First-principles data

- InAs (F-43m) with F on 3.12% of the As sites (5.6×10²⁰ cm⁻³), periodic array of neutral dopants, at the undoped r2SCAN+rVV10 lattice, site symmetry mm2, no spin-orbit coupling: TASK on r2SCAN geometries (remark: not checked against measurements) scattering potential of the dopant for conduction electrons (product of cell volume and r.m.s. matrix element, wave vector change 0.90 Å⁻¹, 1.27 eV from the band edge) 130 eV Å³
- 2H-phase WSe2 (P63/mmc) with 1% Te-for-Se substitution (dopant concentration 3.2×10²⁰ cm⁻³), bulk layered material, ordered neutral dopants, lattice constants fixed at pristine r2SCAN+rVV10 values, SOC neglected: r2SCAN on r2SCAN+rVV10 geometries (remark: not checked against measurements) scattering potential of the dopant for conduction electrons (product of cell volume and r.m.s. matrix element, wave vector change 0.76 Å⁻¹, 0.01 eV from the band edge) 6 eV Å³
- 2H-phase MoTe2 (P63/mmc) with 2.08% S-for-Te substitution (dopant concentration 5.4×10²⁰ cm⁻³), bulk layered material, ordered neutral dopants, lattice constants fixed at pristine r2SCAN+rVV10 values, SOC neglected: HSE06 on r2SCAN+rVV10 geometries (remark: not checked against measurements) scattering potential of the dopant for conduction electrons (product of cell volume and r.m.s. matrix element, wave vector change 0.59 Å⁻¹, 0.02 eV from the band edge) 3 eV Å³
- MgZnO2 (Pmc21) with 6.25% of the Mg sites occupied by Ce (1.3×10²¹ cm⁻³), ordered alloy supercell, periodic charge-neutral doping, pristine r2SCAN lattice constants, SOC not included: HSE06 on r2SCAN geometries (remark: not checked against measurements) scattering potential of the dopant for conduction electrons (product of cell volume and r.m.s. matrix element, wave vector change 0.74 Å⁻¹, 1.26 eV from the band edge) 38 eV Å³
- oxygen-doped GaP (F-43m) with a dopant concentration of 7.7×10²⁰ atoms/cm³ (3.12% of the phosphorus replaced), neutral dopants arranged periodically, fixed undoped r2SCAN cell, without spin-orbit interaction: TASK on r2SCAN geometries (remark: not checked against measurements) scattering potential of the dopant for conduction electrons (product of cell volume and r.m.s. matrix element, wave vector change 1.15 Å⁻¹, 0.03 eV from the band edge) 28 eV Å³
- InGaZnO4 (R3m) with B on 25% of the Zn sites (3.1×10²¹ cm⁻³), crystal with Ga and Zn in separate layers, periodic array of neutral dopants, at the undoped r2SCAN lattice, site symmetry m, no spin-orbit coupling: TASK on r2SCAN geometries (remark: not checked against measurements; the host is distorted throughout the cell; another form is close in energy, and other methods may prefer it) scattering potential of the dopant for conduction electrons (product of cell volume and r.m.s. matrix element, wave vector change 1.12 Å⁻¹, 2.69 eV from the band edge) 55 eV Å³
- P63mc ZnO containing 2.6×10²¹ cm⁻³ of Mn_Zn substitutional defects (6.25% of Zn sites), neutral dopants arranged periodically, fixed undoped r2SCAN cell, without spin-orbit interaction: HSE06 on r2SCAN geometries (remark: not checked against measurements) scattering potential of the dopant for conduction electrons (product of cell volume and r.m.s. matrix element, wave vector change 0.60 Å⁻¹, 1.05 eV from the band edge) 21 eV Å³
- BP (F-43m) with Ge on 6.25% of the B sites (2.7×10²¹ cm⁻³), periodic array of neutral dopants, at the undoped r2SCAN lattice, no spin-orbit coupling: HSE06 on r2SCAN geometries (remark: not checked against measurements) scattering potential of the dopant for conduction electrons (product of cell volume and r.m.s. matrix element, wave vector change 1.39 Å⁻¹, 0.10 eV from the band edge) 87 eV Å³